First-principles data

## ScGa4AlN6 (P3m1)
DFT-PBEsol results
compression modulus: 180 GPa

## W4MoC5 (P-6m2)
DFT-HSE06 results
DOS near EF (about ±0.2 eV): 0.103 states/eV per atom

## FeCo2PtN (P4/mmm)
DFT-PBEsol results
remark: without LO-TO splitting
highest Γ-point phonon frequency: 611 cm-1

## BaPd3Au2 (P6/mmm)
DFT-PBEsol results
DOS near EF (about ±0.2 eV): 0.658 states/eV per atom
Hill shear modulus: 47.28 GPa
E_Hill: 124.8 GPa
elastic modulus C11: 160.3 GPa
elastic modulus C12: 79.13 GPa
elastic modulus C13: 88.14 GPa